1. Hf₂Ni₂Ga (P4/mbm, no. 127): PBEsol+DMFT calculated VBM–CBM gap 0.00 eV
2. SrInP (P4/nmm), (110) surface, 9.1 Å film: DFT (PBEsol) calculated VBM–CBM gap 0.00 eV